Calculated properties

## Ca2MgTe3 (space group P-3m1, #164)
r²SCAN+rVV10 results
bulk modulus B0: 45 GPa